Crystal; Space group; Theory; Remark; Energy of mixing from LiAlGe and LiAlSi in the F-43m structure [meV/atom]
Al₄Li₄Si₃Ge; #215; PBE0; doubtful: it includes the strain energy of another functional's geometry; 0.064